formula, symmetry, theory, remark, enthalpy of formation [eV/atom]
LaLuB4C4, "P4/m, no. 83", PBEsol+D3(BJ), doubtful: it includes the strain energy of another functional's geometry, -0.4